Simulation summary

We ran HSE06 on the gallium-hydrogen pair (Ga_{Ti}–Hᵢ) in rutile (titania) (charge -1, spin 1/2, about C1 symmetry, nucleus: O with 3 Ti at 1.89 to 2.04 Å, 2.04 Å from the atom with the most spin) and found that its net p spin on the atom (in its PAW sphere) is -0.007 electrons.